{"formula": "Ti⁻ + OH channel in DEA to Ti(OH) in the gas phase", "xc": "B2GP-PLYP-D3(BJ)//ωB97X-D3(BJ)", "remark": "not checked against measurements; a ground state's spin is unsure", "thermodynamic threshold energy at 0 K [eV]": 4.47}